DFT results

We ran hybrid DFT (HSE06) on an O vacancy in a stack of monoclinic HfO2(010) between W(110) electrodes with 5.6 more O per nm² (1.9 Å from the electrode's outer plane at interface 2, at a site bonded to 2 Hf + 1 W, 9.4×10¹³ per cm²) (remark: one site in one model) and found that its Bader electrons gained by the electrode from the defect is 0.85.
We ran r2SCAN+rVV10 on a C atom (bonded to H and 2 C; one of 5 alike) of intact adsorbed aniline on monoclinic HfO2(001) after amination, with bridge-bonded NH2 at 3.8 nm⁻² and bridge-bonded OH at 3.8 nm⁻² (adsorption density 0.95 nm⁻²) (remark: the surface is metastable, as it has a lower form) and found that its C–H bond length is 1.08 Å, its C-C bond distance is 1.39 Å and its perpendicular height above the outermost heavy atom of the adsorbate-free substrate is 2.3 Å.
When the reaction RuO4 → RuO3* + O* (with further changes of bonds, opening one of the surface's Si-N bonds) on amorphous Si3N4 surface with 4.3 F atoms and 4.3 NH groups per nm² (1.16 nm² supercell) is calculated with HSE06-D3(BJ)//r2SCAN+rVV10 (remark: r2SCAN+rVV10 missed its lab check on barriers; a higher saddle may lie on the way; an unconfirmed saddle; its edge-sharing tetrahedra may be unusually reactive; one patch of a glass that a learned potential made; the slab has a lower form), the activation energy from the adsorbed state is 1.15 eV and the ΔE‡ relative to the separated reactants is 0.52 eV.
We ran r2SCAN + Kubo-Greenwood on PBEsol geometries on randomly distributed Si vacancies in TiSi2 (Cmcm, no. 63) (18% of Si sites, equivalent to 12.1 per 100 total lattice sites, no thermal vibrations, isotropic average) (remark: not checked against measurements) and found that its ρ_res is 173 micro-ohm cm and its ρ_res/c (c = defect concentration) is 14 μΩ cm per % of sites.
We ran harmonic transition-state theory on rev-vdW-DF2 on the reaction CH2C(C)CH* → CH2CCH* + C* on Ru(10-11) (remark: this method missed its lab check on barriers) and found that its log10(k1/s⁻¹), forward step, T = 200 °C is 1.2, its log10(k1/s⁻¹), forward step, T = 300 °C is 3.3, its log10(k1/s⁻¹), forward step, T = 400 °C is 4.8 and its base-10 logarithm of the per-site reverse rate constant in s⁻¹ at 300 °C and unit coverages is -4.1.
When clean p(2×2) Ge(100) with tilted (buckled) surface dimers and adsorbed InCl3 (coverage 0.78 per nm², reacted: split into In (unbound) and 3 × Cl (on Ge), 3 In-Cl bonds opened) is calculated with ωB97M-V//r2SCAN+rVV10 (remark: the same calculation in r2SCAN+rVV10 missed its lab check; counts from the monomer, though the vapour can be largely dimers; other products may be lower), the reactive adsorption energy E_ads vs. gas-phase adsorbate (more negative = stronger binding) is -3.26 eV.
We ran RPBE ΔSCF on r2SCAN+rVV10 geometries on a surface Mo atom (bonded to 10 Mo, and to N of the adsorbate; 0.2 Å above the adsorbate-free surface's top heavy atom; one of 4 alike) beside the adsorbed product of the step Ta(NMe2)5 → Ta(NMe2)4* + NMe2* on clean Mo(110) (adsorption density 0.89 nm⁻²) (remark: its lab check passed, but had no case like this; the product may have lower forms) and found that its binding energy of the Mo 3d5/2 photoemission line (zero at the Fermi level, calibrated using one measured line) is 227.80 eV and its Mo 3d5/2 binding energy shift relative to the substrate peak is -0.09 eV.
When Re2P (Pnma, no. 62) (r²SCAN meta-GGA geometry, axes labelled c, a, b from longest to shortest) is calculated with r2SCAN + spin-orbit coupling, the resistivity–mean free path product for transport along a, constant-λ approximation is 16.1 ×10⁻¹⁶ Ω m², the resistivity–mean free path product for transport along b, constant-λ approximation is 13.5 ×10⁻¹⁶ Ω m², the (ρ₀λ)_c, constant mean free path is 12.7 ×10⁻¹⁶ Ω m² and the product of bulk resistivity and electron mean free path ρ0λ (constant λ, conductivity averaged over directions) is 14.0 ×10⁻¹⁶ Ω m².
When a neutral I atom interacting with a neutral Bi atom in vacuum (lab energies for Bi on stationary I, classical scattering off the repulsive wall of the lowest electronic state found) is calculated with scalar-relativistic r2SCAN (remark: not checked against measurements), the nuclear stopping cross section at 265 eV is 800 eV Å², the nuclear stopping cross section at 794 eV is 1550 eV Å², the nuclear stopping cross section at 2647 eV is 2980 eV Å² and the nuclear stopping cross section at 7940 eV is 4960 eV Å².
When a Si atom (bonded to 3 C, and to O of the surface) of intact adsorbed SiMe3Cl on OH-terminated amorphous InGaZnO4 (6.9 OH nm⁻²) (adsorption density 0.86 nm⁻²) is calculated with PBEsol ΔSCF on r2SCAN+rVV10 geometries (remark: its lab check passed, but had no case like this; one small patch, and a learned potential made the glass; the surface is metastable, as it has a lower form; partly dissociated, with a bond stretched by over 18%; at best metastable, as a reacted form is lower), the Si 2p3/2 binding energy (referenced to the vacuum level of the adsorbate-free surface, calibrated to one measured line) is 105.66 eV.
When the reaction I* + H* → HI(g) (recombinative desorption) at the two atoms of one dimer (Ge-I and Ge-H) on otherwise H-covered Si(001)-2×1 (2.36 nm² cell) is calculated with HSE06-D3(BJ)//r2SCAN+rVV10 with a CCSD(T) cluster correction (remark: r2SCAN+rVV10 missed its lab check on barriers; a lower path may exist; a spin crossing wasn't calculated), the overall kinetic barrier for reaction and desorption (largest cumulative climb between any state and a later one) is 2.56 eV.
When the reaction Co(CH2CHCH2)* → Co* + CH2CHCH2* on Co/Si-terminated CoSi(100) precovered with 8.5 SiCl per nm² (surface cell area 1.17 nm²) is calculated with RPBE//rev-vdW-DF2 (remark: this method puts whole depositions too far uphill; the layer rearranges into a higher form than its reference, and a lower one may exist; the program warned about an electronic state; an adsorbed state may be short-lived; the search may have missed a lower arrangement of the layer), the ΔE_rxn (species adsorbed separately) is -1.25 eV.
We ran LAK on r2SCAN geometries on a Ga atom (bonded to 5 O at 1.86 to 2.03 Å) in amorphous phase of In-Ga-Zn-O with 2:1:1 cation stoichiometry (defect-free, melt-quenched sample 4) (remark: such values missed their lab check; a learned potential made the glass) and found that its ⁷¹Ga quadrupolar coupling constant C_Q is -6.4 MHz.
When the reaction SiH2Cl2* → SiH2Cl* + Cl* on Si/Ti-terminated Ti5Si3(0001) is calculated with r2SCAN+rVV10//rev-vdW-DF2 (remark: the same calculation in rev-vdW-DF2 missed its lab check; run without spin, with rev-vdW-DF2's change with spin added; the program warned about an electronic state; the barrier may be too low, as DFT didn't follow the whole path; it probably has a faster way to split), the activation energy from the adsorbed reactant is 0.09 eV and the apparent activation barrier, referenced to the gas-phase reactant is -2.74 eV.
When the etch step (*Si)(*SiH)2Si(OH) + H2O(g) + NH3(g) → (*Si)(*SiH)Si(OH)2 + *SiH2 + NH3(g) (H2O breaking the Si-Si chain bond, with NH3 as the proton's relay) on H-covered Si(110) with one adatom bound to each topmost Si (1.25 nm² surface cell) is calculated with r2SCAN+rVV10, the Si-O distance at the transition state (a bond that the reaction forms) is 1.74 Å, the N-H distance at the transition state (a bond that the reaction forms) is 1.01 Å, the Si-H distance at the transition state (a bond that the reaction forms) is 1.67 Å, the scissile O–H bond length in the transition structure is 2.06 Å, the scissile N–H bond length in the transition structure is 1.66 Å and the TS bond distance of the Si–Si bond cleaved in the reaction is 2.68 Å.
We ran DD-RSH-CAM on a substitutional La impurity at the Si site in sinoite (Si2ON2) (remark: less sure for a partly filled d or f shell; a charge may not be stable; the host's gap may be too wide; this method missed its lab check) and found that its E(2-/3-) - E_VBM is 7.24 eV and its E_CBM - E(2-/3-) is 0.86 eV.
We ran LAK ΔSCF on r2SCAN geometries on an O atom (bonded to 4 Al at 1.87 to 2.01 Å; 3.8 Å into the amorphous Al2O3 from the electrode's outer plane) in a stack of sandwich of non-crystalline Al2O3 between TaN(001) slabs (oxygen content raised by 4.8 atoms per nm²) (remark: atoms' shifts narrowly missed their lab check; one small model of the interface; the stack has a lower, rebuilt form; the shift's zero is unsure by a few tenths of an eV) and found that its O 1s binding energy shift relative to the average in amorphous Al2O3 at 3 to 5.5 Å from the metal is 1.45 eV.
We ran r2SCAN+rVV10 on the reaction C2H5* → C2H4 + H* at a full inhibitor layer of iodoethane (bound by EtI → C2H5* + I*; 2.7 per nm²) on clean Cu(111) (1.48 nm² supercell) and found that its Bader atomic charge of the H atom taking part in the reaction, at the transition state is -0.15 e.
When an In atom (with a share of the trapped electrons; neighbours O at 2.07, 2.20 and 2.41 Å; H at 2.19 Å; nearest metal Zn at 2.61 Å; 2.18 Å from the defect) at an O vacancy holding one H (charge -1; as H on metal; the missing O was bonded to 1 In, 1 Ga and 1 Zn; nearest metals Ga at 1.6 Å, In at 2.2 Å, Zn at 2.9 Å, In at 3.3 Å and In at 3.5 Å) in amorphous phase of In-Ga-Zn-O with 5:1:6 cation stoichiometry is calculated with LAK ΔSCF on r2SCAN geometries (remark: not checked against measurements; a learned potential made the glass; it may ionize in a larger cell; metals trap two of the electrons, and in HSE06 such forms are almost never as stable as charge +1; without the cell's charged background, about 0.2 eV higher per unit of positive charge), the ΔEB(In 3d) with respect to the pristine-film In average is -0.49 eV.
We ran CCSD(T)//ωB97X-D3(BJ) on electron-impact dissociative attachment of OsO4 gas forming OsO3 and O⁻ (remark: not checked against measurements; some of this molecule's thresholds have a large triples correction) and found that its thermochemical reaction threshold ΔE(0 K) is 3.04 eV.
We ran ωB97M-V//ωB97X-D3(BJ) on the pre-reactive complex for the protonolysis reaction MoO2F2 + CH3OH → MoO2(CH3O)F + HF in the gas phase (singlet state) (remark: not checked against measurements) and found that its relative enthalpy at 298 K (vs. separated reactants) is -60.5 kJ/mol.
When one H2 molecule in non-crystalline silicon oxycarbide containing 9 atom % C but no H (simulation cell Si42C10O64) is calculated with transition-state theory on r2SCAN+rVV10 (remark: not checked against measurements; the glass is a bond-switching model; uncertain by an order of magnitude or more; a real film may be far more permeable), the log10 of the permeation coefficient in mol/(m·s·Pa) (low-pressure limit, 25 °C, median of 5 cells) is -16.9, the log10 of the permeation coefficient in mol/(m·s·Pa) (low-pressure limit, 200 °C, median of 5 cells) is -15.5, the log10 of the permeation coefficient in mol/(m·s·Pa) (low-pressure limit, 400 °C, median of 5 cells) is -14.8 and the log10 of the permeation coefficient in mol/(m·s·Pa) (low-pressure limit, 900 °C, median of 5 cells) is -13.9.
We ran rev-vdW-DF2 on SiI3N(CH3)2* → N(CH3)2* + SiI3* on TiSi(210) (Si-term., b < c < a) (remark: not checked against measurements; an adsorbate has partly split) and found that its ΔE_rxn (species adsorbed separately) is -1.19 eV.
When a surface Al atom (bonded to F and 4 O, and to N of the adsorbate; 1.7 Å below the adsorbate-free surface's top heavy atom) beside intact adsorbed HNMe2 on amorphous Al2O3 surface at a coverage of 7.2 F atoms per nm² (adsorption density 0.90 nm⁻²) is calculated with HSE06 ΔSCF on r2SCAN+rVV10 geometries (remark: its lab check passed, but had no case like this; one small patch, and a learned potential made the glass; the surface is metastable, as it has a lower form), the Al 2p3/2 binding energy shift relative to the substrate peak is 0.38 eV.
We ran ωB97X-D3(BJ) on gaseous Ni(PF3)4⁻ (doublet, anion of: tetrakis(trifluorophosphine)nickel) and found that its Hirshfeld charge of the nickel atom is -0.29 e, its least positive Hirshfeld charge on one trifluorophosphine ligand is -0.52 e, its most positive Hirshfeld charge on one trifluorophosphine ligand is -0.07 e, its Hirshfeld spin population on the Ni atom is 0.05, its lowest Hirshfeld spin population on one trifluorophosphine ligand is 0.03 and its highest Hirshfeld spin population on one trifluorophosphine ligand is 0.87.
We ran optB88-vdW//r2SCAN+rVV10 on the reaction O-H* + SiMe2(nBu)(NMe2) → O-SiMe2(nBu)* + HNMe2 (SiMe2(nBu)(NMe2) = butyl(dimethylamino)dimethylsilane) on amorphous SiO2 surface with an OH density of 4.1 nm⁻² (1.45 nm² supercell) (remark: r2SCAN+rVV10 missed its lab check on barriers; one patch of a glass that a learned potential made; the slab has a lower form) and found that its activation energy from the adsorbed state is 0.61 eV and its ΔE‡ relative to the separated reactants is -0.87 eV.
When the reaction C2* → 2 C* on Ru/Si-terminated CsCl-type RuSi(110) is calculated with harmonic transition-state theory on RPBE//rev-vdW-DF2 (remark: the surface itself rearranges; only an estimate, as no saddle converged), the log10(k1/s⁻¹), forward step, T = 200 °C is -3.5, the log10(k1/s⁻¹), forward step, T = 300 °C is -0.6, the log10(k1/s⁻¹), forward step, T = 400 °C is 1.4 and the base-10 logarithm of the per-site reverse rate constant in s⁻¹ at 300 °C and unit coverages is 4.4.
We ran DFT (r2SCAN) on an In atom (bonded to 6 O; 3.39 Å from the defect) at an O vacancy holding one H (charge +1; as H on metal; the missing O was bonded to 2 In, 1 Ga and 1 Zn; nearest metals In at 2.1 Å, Zn at 2.2 Å, In at 2.2 Å, Ga at 2.4 Å and In at 3.6 Å) in amorphous phase of In-Ga-Zn-O with 10:1:1 cation stoichiometry (remark: not checked against measurements; a learned potential made the glass; without the cell's charged background, about 0.2 eV higher per unit of positive charge; with the core hole its sign may differ) and found that its ΔEB(In 1s, initial state) with respect to the pristine-film In average is 0.04 eV and its initial-state In 1s core-level shift (CLS) from the same atom's binding energy in the pristine structure is 0.09 eV.
We ran HISS + transition-state theory with a kT/h prefactor on a germanium dangling bond with two Si back-bonds and one Ge back-bond near the SiO2/Si0.75Ge0.25(001) interface, Si0.75Ge0.25 relaxed (1.4 Å into the Si0.75Ge0.25 from interface 1, total charge 0, reaction: Ge• + H2 → Ge-H + H) (remark: one path at one site in one model; the released atom ends up bonded, not free; an end point may not be fully relaxed; the reactants have a lower arrangement; the same calculation in HSE06 missed its lab check) and found that its base-10 logarithm of the zero-point-corrected forward rate in s⁻¹ at 125 °C is -1.8 and its base-10 logarithm of the zero-point-corrected forward rate in s⁻¹ at 400 °C is 4.4.
When the gas-phase reaction MoO2Br → MoOBr + O is calculated with ωB97M(2)//PBE0-D3(BJ) (remark: not checked against measurements), the heat of reaction, ΔH, at 298 K is 624.3 kJ/mol.
When pseudomorphic osmium on copper (100) is calculated with rev-vdW-DF2 (remark: the same calculation in r2SCAN+rVV10 missed its lab check on wetting), the wetting energy per atom for monolayer 1 (relative to unstrained bulk metal, negative if wetting is favorable) is 1.41 eV, the per-atom energy of added monolayer 2 with the unstrained bulk metal as zero is 0.65 eV, the per-atom energy of added monolayer 3 with the unstrained bulk metal as zero is 0.47 eV, the γ(1 ML/substrate) − γ(bare substrate), with μ_metal = E_bulk is 3.48 J m-2, the Eb(1 ML) = (E_slab + N E_atom − EML/slab)/N is 7.30 eV and the energy per atom to bury the first monolayer beneath the top substrate layer is -0.31 eV.
When iridium impurity atoms dissolved in TiAl3 (I4/mmm, no. 139) (chemical-potential range limited by precipitation of the pure elements or by vacancies forming spontaneously, without other compounds as competing phases) is calculated with PBEsol on r2SCAN geometries (remark: the same calculation in r2SCAN missed its lab check; this route is in doubt), the Ti-rich equilibrium activation enthalpy of diffusion via V_Al, with its most stable site as the zero of energy is 3.01 eV and the Q (V_Al mechanism, equilibrium, Al-rich, from the most stable site) is 4.62 eV.